Calculated properties

* TiNb2C3 [No. 164]: DFT-PBE volume 10.9 Å^3/atom
* Y2OTe2 [No. 187], +2% uniaxial strain along [0001]: SevenNet-0+D3(BJ) (machine-learned potential) volume 27.4 Å^3/atom